Calculated properties

Hf4CN (space group I41md), B incorporated on the N sublattice, 1 in 6 by GGA-PBEsol → substitution energy E_sub 3.23 eV
RhMg2 (space group P-62m), Ag incorporated on the Mg sublattice (12-fold site), 1 in 18 by HSE06 → substitution energy E_sub 0.77 eV